{"compound": "Mo₃Rh", "space_group": "No. 187", "method": "GGA-PBEsol", "density [g/cm³]": 10.85, "mean distance to the nearest neighbour [Å]": 2.711, "lattice constant a [Å]": 2.739, "lattice constant c [Å]": 9.202, "mean distance from the Mo site to its 12 nearest neighbours [Å]": 2.781}
{"compound": "L11 PtAg", "space_group": "No. 166", "method": "r²SCAN", "density [g/cm³]": 15.67, "mean distance to the nearest neighbour [Å]": 2.792, "lattice constant a [Å]": 2.792, "lattice constant c [Å]": 14.26, "mean distance from the Ag site to its 12 nearest neighbours [Å]": 2.832}
{"compound": "B₄As₃N", "space_group": "No. 215", "method": "GGA-PBEsol", "density [g/cm³]": 5.127, "mean distance to the nearest neighbour [Å]": 1.834, "lattice constant a [Å]": 4.504, "mean distance from N to its 4 nearest neighbours [Å]": 1.709, "mean distance from As to its 4 nearest neighbours [Å]": 2.043}
{"compound": "Mg₈PbSi₃", "space_group": "No. 221", "method": "GGA-PBEsol", "density [g/cm³]": 3.011, "mean distance to the nearest neighbour [Å]": 2.777, "lattice constant a [Å]": 6.447, "mean distance from Pb to its 8 nearest neighbours [Å]": 2.861, "mean distance from Si to its 8 nearest neighbours [Å]": 2.769}
{"compound": "RhNiAg₂", "space_group": "No. 123", "method": "GGA-PBEsol", "density [g/cm³]": 10.99, "mean distance to the nearest neighbour [Å]": 2.669, "lattice constant a [Å]": 2.690, "lattice constant c [Å]": 7.882, "mean distance from the Ag site to its 14 nearest neighbours [Å]": 2.872}
{"compound": "Zn₃HgS₄", "space_group": "No. 215", "method": "GGA-PBEsol", "density [g/cm³]": 5.295, "mean distance to the nearest neighbour [Å]": 2.354, "lattice constant a [Å]": 5.481, "mean distance from Zn to its 4 nearest neighbours [Å]": 2.332, "mean distance from Hg to its 4 nearest neighbours [Å]": 2.508}
{"compound": "AgAl3", "space_group": "Pm-3m", "method": "GGA-PBEsol", "density [g/cm³]": 4.773, "mean distance to the nearest neighbour [Å]": 2.853, "lattice constant a [Å]": 4.035, "mean distance from the Ag site to its 12 nearest neighbours [Å]": 2.853}
{"compound": "GaAlP2", "space_group": "P3m1", "method": "GGA-PBEsol", "density [g/cm³]": 3.245, "mean distance to the nearest neighbour [Å]": 2.360, "lattice constant a [Å]": 3.847, "lattice constant c [Å]": 6.333, "mean distance from the P site to its 4 nearest neighbours [Å]": 2.362}